Computed values

Compound; Symmetry; Case; Method; Remark; Result
InGaSb₂; P3m1; (11-20) facet, 6.8 Å thick film; PET-OMAD-S (machine-learned potential); -; E_surf 0.41 J m⁻²
Ag; -; slab model of the (0001) surface, ~14 Å thick, outermost Ag replaced by Rh; DFT-PBE; -; "mean NN distance 2.858 Å; vertical distance between the top and bottom atoms 11.71 Å; nearest-neighbour separation between a substitutional atom and the host film 2.820 Å"
Si₇Ge; P-43m; neutral germanium-site vacancy, calculated in a cell of 32 atoms; DFT (r2SCAN); doubtful: the moment doesn't fit the electron count, so bands are partly filled on this k-mesh; calculated gap between the highest occupied and lowest unoccupied levels 0.000 eV
GaAl₃N₄; P-43m; carbon dopant on a nitrogen site, 25% C substitution; mBJ; -; "total spin magnetic moment of the cell 1 μ_B; maximum local spin moment 0.340 μ_B"
In₂GaSb₃; I-4m2; (100) facet, 9.2 Å thick film; DFT (r2SCAN); doubtful: it includes the strain energy of another functional's geometry; E_surf 0.45 J m⁻²
YRh₂Ge₂; I4/mmm; (100) facet, 8.2 Å thick film; rev-vdW-DF2; -; mean density of states in a window of roughly ±0.2 eV centred on E_F 0.560 states/eV per atom
BaCd₂P₂; P-3m1; (11-20) facet, 8.9 Å thick film; DFT (r2SCAN); -; CBM depth below vacuum 2.87 eV
lautite (CuAsS); Pnma; (001) surface, 8.2 Å film; DFT-PBE; -; E_surf 0.90 J m⁻²
NiSn; Pnma; (100) facet, 8.8 Å thick film; r²SCAN+rVV10; -; vacuum work function 4.65 eV
BaPbSr2Sn4O12; I4/mmm; -; DFT-PBE; doubtful; directionally averaged hole effective mass (harmonic mean) 1.179 m₀
Ba₅Al₅Pb; P-6m2; lanthanum dopant on a barium site (5-fold site), substituted fraction x = 1/15; r²SCAN+rVV10; doubtful: it includes the strain energy of another functional's geometry; energy of substitution -0.28 eV
Hg₃Zn₃Se₅Te; P3m1; bismuth dopant on a selenium site (site 5 of 5), 20% Bi substitution; DFT (r2SCAN); -; "unit cell dimension a 4.189 Å; lattice parameter c 21.98 Å; doped-site bond distance d_avg, averaged over the 4 nearest neighbours 2.885 Å; atomic volume change ΔΩ/Ω_0 3.121 %"
NiNbO₄; P2/c; (001) facet, 5.0 Å thick film; DFT-PBEsol; -; E_surf 1.03 J m⁻²
InGa₂Al₂Sb₅; R3m; (11-20) facet, 6.7 Å thick film; DFT (r2SCAN); -; calculated smallest valence-to-conduction band gap at the same k-point 0.602 eV
Ge₃Sn; P3m1; gallium dopant on a tin site, 25% Ga substitution; DFT-PBE; -; mean density of states in a window of roughly ±0.4 eV centred on E_F 0.155 states/eV per atom
La₂FeAlO₆; R-3; mercury dopant on an aluminum site, substituted fraction x = 1/4; PBEsol+U; -; "total spin magnetic moment of the cell 19 μ_B; maximum local spin moment 4.148 μ_B"